Simulation summary

| Formula | Symmetry | Case | Functional | Calculated energy band gap [eV] |
|---|---|---|---|---|
| monoclinic V₁₆AlIn | #12 | - | DFT (r2SCAN) | 0.00 |
| RbMgBi | P4/nmm | (100) surface, 4.9 Å film | HISS | 1.38 |